Computed values

We ran r2SCAN on Sr3AgF7 (Cmcm, #63) and found that its F a-axis RMS displacement at 298 K is 0.113 Å, its u_rms(F) along b at 298 K is 0.154 Å and its rms thermal displacement of F atoms parallel to c at 298 K is 0.114 Å.
We ran r2SCAN+rVV10 on C2H10N2O12S4Zn3 (C2/c) and found that its N a-axis RMS displacement at 298 K is 0.143 Å, its u_rms(N) along b at 298 K is 0.127 Å, its rms thermal displacement of N atoms parallel to c at 298 K is 0.140 Å, its H a-axis RMS displacement at 298 K is 0.201 Å, its u_rms(H) along b at 298 K is 0.189 Å and its rms thermal displacement of H atoms parallel to c at 298 K is 0.196 Å.
When NiSi2 (Cmce, #64) is calculated with r2SCAN, the Ni a-axis RMS displacement at 298 K is 0.062 Å, the u_rms(Ni) along b at 298 K is 0.071 Å, the rms thermal displacement of Ni atoms parallel to c at 298 K is 0.071 Å, the Si a-axis RMS displacement at 298 K is 0.072 Å, the u_rms(Si) along b at 298 K is 0.071 Å and the rms thermal displacement of Si atoms parallel to c at 298 K is 0.070 Å.
We ran r2SCAN+U on K3Co2F7 (C2) and found that its K a-axis RMS displacement at 298 K is 0.110 Å, its u_rms(K) along b at 298 K is 0.128 Å, its rms thermal displacement of K atoms parallel to c at 298 K is 0.128 Å, its Co a-axis RMS displacement at 298 K is 0.083 Å, its u_rms(Co) along b at 298 K is 0.077 Å and its rms thermal displacement of Co atoms parallel to c at 298 K is 0.077 Å.